Calculated properties

When Hf12NiPd11Ga12 (space group P3) is calculated with r²SCAN+rVV10, the electronic DOS in a window of about ±0.4 eV centered on the Fermi energy is 0.364 states/eV per atom.

When Sr2CuO3 (space group Immm) is calculated with TM, the electronic DOS in a window of about ±0.4 eV centered on the Fermi energy is 0.127 states/eV per atom.